GGA-PBEsol run on HfTi2O6 (P1), neutral O monovacancy (site 1 of 6), 36-atom cell, chemical potentials of the pure elements finished: E_f = 4.93 eV
r²SCAN run on TaS2 (R-3m) finished: density of electronic states g(E) within roughly 0.4 eV on either side of the Fermi level = 0.436 states/eV per atom